crystal & space group & system & theory & remark & result \\
\hline
palmierite-type Ba$_3$Nb$_2$O$_8$ & R-3m & point defect Zr$_{\mathrm{Ba}}$ (4-fold site), on 1 of 6 sublattice sites & EV93 & doubtful & net spin moment of the cell 2.01 μB \\
In$_2$PBi & I-42d & point defect Sn$_{\mathrm{Bi}}$, on 1 of 8 sublattice sites & r2SCAN & doubtful & net spin moment of the cell 0.500 μB; largest spin moment on one atom 0.076 μB \\